Calculated properties

Formula; Symmetry; Case; Theory; Remark; Result
TlFeS2; No. 12; neutral thallium interstitial, supercell of 32 atoms; r2SCAN+rVV10; doubtful: the cells may be in different spin or electronic states, so their differences needn't come from the stated change; DOS within ~0.4 eV of E_F 0.397 states/eV per atom
Pt2Ge; P31m; Ir substituting for Ge (site 1 of 2), 1 in 9; rev-vdW-DF2; -; DOS within ~0.4 eV of E_F 0.526 states/eV per atom
CsCrSe2; R-3m; (11-20) surface, 3.9 Å film; r2SCAN+rVV10; doubtful: it includes the strain energy of another functional's geometry; surface energy σ 0.36 J m-2
Ba2Pt8As; No. 8; substitutional lanthanum on the barium site, sublattice concentration 1/6; HSEsol; -; DOS within ~0.4 eV of E_F 0.368 states/eV per atom
OsCd2C6N6; No. 162; substitutional sulfur on the nitrogen site, sublattice concentration 1/18; DD-r2SCANH; doubtful; calculated max. energy gap near E_F 2.646 eV
HgGeSe; No. 11; -; PBEsol; -; "unit-cell parameter a 3.952 Å; lattice constant b 3.952 Å; c-axis length 8.936 Å; ρ_calc 8.380 g/cc; average nearest-neighbor distance 2.676 Å; angle β between the conventional lattice vectors a and c 90.19 °"
K2CdN12; No. 12; neutral oxygen interstitial defect, supercell of 45 atoms; PBEsol; -; total magnetic moment per cell 2 μB
zinc metasilicate (ZnSiO3); No. 160; (11-20) slab, thickness t = 11.0 Å; MACE-MPA-0+D3(BJ) (machine-learned potential); -; surface energy σ 0.12 J m-2
In6PSb5; Pmm2; -; r²SCAN; -; "unit-cell parameter a 4.555 Å; lattice constant b 13.72 Å; c-axis length 6.439 Å; ρ_calc 5.483 g/cc; average nearest-neighbor distance 2.747 Å; In–neighbour distance averaged over the 4 closest atoms 2.795 Å"
Sc2TiO5; Cmcm; (001) surface, 5.0 Å film; HSE03; -; ionization energy 5.75 eV
Ba2RhPdGa; No. 129; neutral palladium antisite on the gallium site, 30-atom supercell, elemental reference states; r2SCAN+SOC; doubtful: it includes the strain energy of another functional's geometry; formation energy 1.63 eV
Sc4O; C2/c; V substituting for Sc (14-fold site), 1 in 24; PBEsol; -; "DOS within ~0.4 eV of E_F 1.263 states/eV per atom; spin polarization around the Fermi energy -4.09 %; total magnetic moment per cell 3.743 μB; max. atomic spin moment m_s 0.136 μB"
Mg14MnBi; No. 187; neutral manganese antisite on the magnesium site (next to 10 Mg and 2 Mn), supercell of 32 atoms; HSE03; doubtful; total magnetic moment per cell 12.22 μB
SrLaCo (100); No. 63; thickness t = 7.8 Å; HSE06; -; net magnetization 0.26 μB/atom
Hf2PdAg3; No. 99; -; r²SCAN; -; DOS within ~0.4 eV of E_F 0.385 states/eV per atom
Sc2NbZn; No. 123; -; PBEsol; -; "DOS within ~0.2 eV of E_F 0.930 states/eV per atom; average electron speed at the Fermi level 2.745 10⁵ m/s; VRH shear modulus G 43.84 GPa; E_VRH 113.5 GPa; elastic tensor component C11 145.3 GPa; elastic tensor component C12 47.55 GPa"